CmO$_{2}$ in Fm$\bar{3}$m, no. 225, -0.5% biaxial strain in the (111) plane
functional: EV93
remark: doubtful
N(E) within ~0.2 eV of E$_{F}$: 0.670 states/eV per atom
average electron speed at the Fermi level: 1.941 10⁵ m/s
spin polarisation near the Fermi level: 100 %

C$_{20}$H$_{13}$Br$_{2}$P in P$\bar{1}$, no. 2
functional: rVV10
m$_{e}$*: 2.28 mₑ